At the r2SCAN+rVV10 level, the Ruddlesden-Popper phase Sr4Ti3O10 with 1 La-for-Sr and 1 Na-for-Sr substitutions per 2 formula units (lowest arrangement found, stress-free, space group P1) (remark: not checked against measurements; the Ruddlesden-Popper cell can't hold tilts that may lower it) shows an average length of the bonds to sodium of 2.669 angstrom, a length of the shortest bond to any sodium atom of 2.459 angstrom, an effective number of neighbours coordinating sodium of 8.4, a maximum displacement of sodium atoms from their ideal sites of 0.07 angstrom, an average length of the bonds to strontium of 2.689 angstrom and a length of the shortest bond to any strontium atom of 2.442 angstrom.